First-principles data

r2SCAN predicts that a V(Mg)⁰ center in orthorhombic CaMg₂Rh in Cmcm, no. 63 (simulation box of 32 atoms) has a density of states within about 0.4 eV of the Fermi energy of 0.450 states/eV per atom.